DFT results

Compound; System; Method; Restoring force on SiCl at 9.64 fs [eV/Å]; Restoring force on SiCl at 20.01 fs [eV/Å]; Restoring force on SiCl at 33.35 fs [eV/Å]; Restoring force on SiCl at 48.57 fs [eV/Å]; Restoring force on SiCl at 66.17 fs [eV/Å]; Restoring force on SiCl at 88.17 fs [eV/Å]
Si(100)(2×1) with H–Si–Si–H dimers after replacement of H by Cl to a coverage of 0.8 × 10¹⁴ atoms/cm²; recoil ejection of SiCl from the surface, T = 0 K, supercell area 1.18 nm², one trajectory following a 9.692 eV outward normal recoil of the whole SiCl species, with its Si atom 1.94 Å deeper than the topmost atom and 3 Si–Si bonds to the surface; r2SCAN molecular dynamics; 3.42; 4.57; 3.73; 2.20; 1.55; 1.29